Calculated properties

Q: What does SCAN give for In6P4SbAs [Cm] (remark: doubtful: it includes the strain energy of another functional's geometry)?
A: The mixing energy relative to In₃P₂As and In₃P₂Sb in the Cm structure is 2.851 meV atom⁻¹.

Q: What does AM05 give for MoPt₃ [P4/mmm]?
A: The calculated bandgap is 0.00 eV.

Q: What does SevenNet-0 (machine-learned potential) give for Ba₃MgO [Pm3̄m]?
A: The formation energy is -1.07 eV/atom.

Task: estimate the LDA result for ZrHf2CuN [P4/mmm].
Answer: formation energy -0.95 eV/atom